Zr2TiPt4Sb4 (I-42m) by r2SCAN -> zz component of the Zr electric-field-gradient tensor in its principal axis system -0.79 ×10²¹ V/m², zirconium electric field gradient (EFG) asymmetry parameter 0.00, Zr NQCC (absolute value) 3.37 MHz, highest-frequency Zr NQR line 1.01 MHz, zz component of the Ti electric-field-gradient tensor in its principal axis system -1.08 ×10²¹ V/m², titanium electric field gradient (EFG) asymmetry parameter 0.00
FeNpO4 (P2_1/c) by r²SCAN+U -> zz component of the Fe electric-field-gradient tensor in its principal axis system 17.7 ×10²¹ V/m², iron electric field gradient (EFG) asymmetry parameter 0.63
Zr2O (Pnnm) by r2SCAN -> zz component of the Zr electric-field-gradient tensor in its principal axis system 2.62 ×10²¹ V/m², zirconium electric field gradient (EFG) asymmetry parameter 0.56, Zr NQCC (absolute value) 11.2 MHz, highest-frequency Zr NQR line 3.17 MHz, zz component of the O electric-field-gradient tensor in its principal axis system 1.16 ×10²¹ V/m², oxygen electric field gradient (EFG) asymmetry parameter 0.91
NaSn2SbBr8 (P2/m) by r²SCAN+rVV10 -> zz component of the Sb electric-field-gradient tensor in its principal axis system 2.76 ×10²¹ V/m², antimony electric field gradient (EFG) asymmetry parameter 0.59, Sb NQCC (absolute value) 36.3 MHz, highest-frequency Sb NQR line 10.3 MHz